{"formula": "(110)-oriented MgZn2Te3 surface", "sg": "C2221", "case": "slab thickness = 5.9 Å", "xc": "HISS", "ionization energy [eV]": 6.48}